Computed values

We ran MACE-MPA-0 (machine-learned potential) on ordered InAs₀.₅P₀.₅ in P4̄m2 and found that its K0 is 61 GPa. When NbW₂Mo₃S₆Se₆ in P6̄2m is calculated with GFN1-xTB (tight binding), the K0 is 49 GPa. We ran GGA-PBEsol on SrBi2O6 in P-31m and found that its K0 is 79 GPa. We ran SevenNet-l3i5 (machine-learned potential) on AlIn2Ga2Sb5 in P1 and found that its K0 is 35 GPa. We ran SevenNet-0 (machine-learned potential) on Hf2TaNbB8 in Pmmm and found that its K0 is 260 GPa. When ScAlIn2O6 in R3 is calculated with MACE-MPA-0 (machine-learned potential), the K0 is 170 GPa. We ran SevenNet-l3i5 (machine-learned potential) on ordered Mg₀.₅Zn₀.₅F₂ in I4₁md and found that its K0 is 94 GPa. We ran GGA-PBEsol on Pb₃S₂Se in Immm and found that its K0 is 58 GPa.